First-principles data

crystal & space group & functional & ε$_{1}$ at 633 nm & absorptive part ε$_{2}$ of the complex permittivity for 633 nm light \\
\hline
RhLa$_{2}$Ge$_{3}$ & Fmmm & r2SCAN & 6.4 & 19 \\